When a Si vacancy with added H near the interface of SiO2 on Si(001) (model 3) (3.4 Å into the Si from interface 1) is calculated with HSE06 hybrid DFT (remark: one site in one model; this method missed its lab check), the (+1/0) charge transition level above the Si VBM is 0.44 eV. We ran TASK on an O vacancy near the interface of HfO2/SiO2 on Si(001) (0.5 Å into the amorphous SiO2 from interface 2, the first interface of SiO2 with HfO2, at a site bonded to 2 Hf + 1 Si) (remark: one site in one model; one charge is only metastable; the defect moves or rebonds away from this site; a nearby site is lower; a lower state of another sort isn't counted; the same calculation in HSE06 missed its lab check) and found that its (+2/+1) charge transition level above the Si VBM is 1.84 eV.